Calculated properties

MgAgAs-type TiPtGe, -0.75% [110] uniaxial strain
functional: r2SCAN
directionally averaged hole effective mass (harmonic mean): 0.637 m_0
ΔE vs. the undeformed cell: 0.573 meV/atom
uniaxial stress (tension positive): -1.388 GPa

AuSb$_{3}$O$_{6}$ (P2/m, #10), under an applied pressure of 15 GPa
functional: TASK
directionally averaged hole effective mass (harmonic mean): 1.785 m_0

CdIn$_{4}$P$_{4}$Se (R3m, #160)
functional: r2SCAN
directionally averaged hole effective mass (harmonic mean): 0.190 m_0

C18H16S2 (P21/c), at 1.5 GPa
functional: SCC-DFTB+LJ (tight binding)
remark: doubtful
directionally averaged hole effective mass (harmonic mean): 3.963 m_0